Task: estimate the r2SCAN meta-GGA result for GdYIn2Al4 (P4/mmm).
Answer: mean density of states in a window of roughly ±0.2 eV centred on EF 0.379 states/eV per atom, degree of spin polarisation around EF -10.02 %, shear modulus (VRH average) 56.97 GPa, Young's modulus (Voigt–Reuss–Hill average) 135.0 GPa, single-crystal elastic constant C11 145.3 GPa and single-crystal elastic constant C12 38.06 GPa

Task: estimate the MS1 result for HfCo2NiGe2 (P-4m2) (at the lattice parameters of HfPd2NiGe2).
Answer: mean density of states in a window of roughly ±0.2 eV centred on EF 0.662 states/eV per atom, degree of spin polarisation around EF -0.89 % and largest atomic spin magnetic moment 1.452 μB